First-principles data

Within DFT (PBEsol), Al2PAs (P-4m2) (+4.5% biaxial strain in the (001) plane, other dimensions held) is found to have a mean distance to the nearest neighbour of 2.472 Å, a shortest distance from P to its first shell of neighbours of 2.458 Å and a longest distance from P to its first shell of neighbours of 2.458 Å.
Within DFT (PBEsol), B2 RuAl (Pm-3m) (+4.5% shear strain between [110] and [001]) is found to have a mean distance to the nearest neighbour of 2.522 Å, a shortest distance from Ru to its first shell of neighbours of 2.522 Å and a longest distance from Ru to its first shell of neighbours of 2.632 Å.
CuInO2 (R-3m) (on the lattice of CuRhO2) was studied in DFT (PBEsol), where its mean distance to the nearest neighbour equals 1.829 Å and its mean distance from the In site to its 6 nearest neighbours equals 2.075 Å.
Within DFT (PBEsol), cubic CaPd₂ (Fd-3m) (fixed CaAl₂ cell) is found to have a mean distance to the nearest neighbour of 2.970 Å and a mean distance from the Pd site to its 6 nearest neighbours of 2.808 Å.
Within DFT (PBEsol), L12 PdCu₃ (Pm-3m) (fixed AuCu₃ cell) is found to have a mean distance to the nearest neighbour of 2.627 Å and a mean distance from the Pd site to its 12 nearest neighbours of 2.627 Å.
Within DFT (PBEsol), T2-MgAl₂C₂ (ε_biax = +1.6% in the (11-20) plane, all other strains zero) is found to have a mean distance to the nearest neighbour of 2.116 Å, a shortest distance from C to its first shell of neighbours of 2.016 Å and a longest distance from C to its first shell of neighbours of 2.216 Å.
rhombohedral RbO₃Cl (R3m) (fixed RbO₃Br cell) was studied in DFT (r2SCAN), where its mean distance to the nearest neighbour equals 1.813 Å and its mean distance from the Cl site to its 3 nearest neighbours equals 1.494 Å.
tetragonal Hf₂Pd (I4/mmm) (ε_biax = +1% in the (001) plane, all other strains zero) was studied in DFT (PBEsol), where its mean distance to the nearest neighbour equals 2.869 Å, its shortest distance from Pd to its first shell of neighbours equals 2.869 Å and its longest distance from Pd to its first shell of neighbours equals 2.869 Å.
HfIr3 (Pm-3m) (+2.4% biaxial strain in the (001) plane, other dimensions held) was studied in DFT (PBEsol), where its mean distance to the nearest neighbour equals 2.808 Å, its shortest distance from Ir to its first shell of neighbours equals 2.808 Å and its longest distance from Ir to its first shell of neighbours equals 2.841 Å.
Within DFT (PBEsol), hexagonal diamond silicon (P6₃/mmc) (+1.5% [1-100]/[11-20] shear strain) is found to have a mean distance to the nearest neighbour of 2.342 Å, a shortest distance from Si to its first shell of neighbours of 2.342 Å and a longest distance from Si to its first shell of neighbours of 2.365 Å.
hexagonal ordered Si₀.₅Ge₀.₅ (P-6m2) (ε_biax = -3.6% in the (10-10) plane, all other strains zero) was studied in DFT (r2SCAN), where its mean distance to the nearest neighbour equals 2.318 Å, its shortest distance from Si to its first shell of neighbours equals 2.299 Å and its longest distance from Si to its first shell of neighbours equals 2.357 Å.
Within DFT (PBEsol), rutile stannic oxide (ε_biax = -3% in the (001) plane, all other strains zero) is found to have a mean distance to the nearest neighbour of 2.004 Å, a shortest distance from O to its first shell of neighbours of 2.004 Å and a longest distance from O to its first shell of neighbours of 2.047 Å.
Cs2NaBiCl6 (Fm-3m) (on the lattice of Cs2AgBiCl6) was studied in DFT (r2SCAN), where its mean distance to the nearest neighbour equals 2.922 Å and its mean distance from the Na site to its 6 nearest neighbours equals 2.707 Å.
trigonal GaAlBAs₃ (P3m1) (ε_biax = +3% in the (11-20) plane, all other strains zero) was studied in DFT (PBEsol), where its mean distance to the nearest neighbour equals 2.299 Å, its shortest distance from Al to its first shell of neighbours equals 2.426 Å and its longest distance from Al to its first shell of neighbours equals 2.514 Å.
trigonal PdAgSn₂ (P-3m1) (fixed PdNiSn₂ cell) was studied in DFT (PBEsol), where its mean distance to the nearest neighbour equals 2.622 Å and its mean distance from the Ag site to its 8 nearest neighbours equals 2.682 Å.
gallium(III) arsenide (ε_biax = -4.5% in the (001) plane, all other strains zero) was studied in DFT (PBEsol), where its mean distance to the nearest neighbour equals 2.380 Å, its shortest distance from Ga to its first shell of neighbours equals 2.380 Å and its longest distance from Ga to its first shell of neighbours equals 2.380 Å.
ZnTe (F-43m) (-3.6% biaxial strain in the (001) plane, other dimensions held) was studied in DFT (PBEsol), where its mean distance to the nearest neighbour equals 2.563 Å, its shortest distance from Te to its first shell of neighbours equals 2.563 Å and its longest distance from Te to its first shell of neighbours equals 2.563 Å.
Within DFT (PBEsol), cubic Sc₃InN (Pm-3m) (fixed La₃InN cell) is found to have a mean distance to the nearest neighbour of 2.742 Å and a mean distance from the Sc site to its 2 nearest neighbours of 2.532 Å.
hexagonal AuInO₂ (P6₃/mmc) was studied in DFT (PBEsol) (remark: doubtful), where its mean distance to the nearest neighbour equals 2.072 Å, its lattice constant c equals 12.34 Å and its mean distance from the Au site to its 2 nearest neighbours equals 2.035 Å.
Within DFT (PBEsol), tetragonal ordered GaP₀.₅Sb₀.₅ (P-4m2) (fixed Ga₂PAs cell) is found to have a mean distance to the nearest neighbour of 2.360 Å and a mean distance from the Sb site to its 4 nearest neighbours of 2.499 Å.
AlBAs2 (R3m) (+1.6% biaxial strain in the (0001) plane, other dimensions held) was studied in DFT (PBEsol), where its mean distance to the nearest neighbour equals 2.198 Å, its shortest distance from As to its first shell of neighbours equals 2.081 Å and its longest distance from As to its first shell of neighbours equals 2.477 Å.
Within DFT (PBEsol), tetragonal TiAlCu₂ (P4mm) (fixed TiCoCu₂ cell) is found to have a mean distance to the nearest neighbour of 2.459 Å and a mean distance from the Al site to its 10 nearest neighbours of 2.561 Å.
Within DFT (PBEsol), AlB2-type hafnium diboride (P6/mmm) (+1.5% [1-100]/[11-20] shear strain) is found to have a mean distance to the nearest neighbour of 2.025 Å, a shortest distance from Hf to its first shell of neighbours of 2.488 Å and a longest distance from Hf to its first shell of neighbours of 2.504 Å.
B2 MgAg (Pm-3m) (ε_biax = +2.4% in the (110) plane, all other strains zero) was studied in DFT (PBEsol), where its mean distance to the nearest neighbour equals 2.867 Å, its shortest distance from Mg to its first shell of neighbours equals 2.867 Å and its longest distance from Mg to its first shell of neighbours equals 2.912 Å.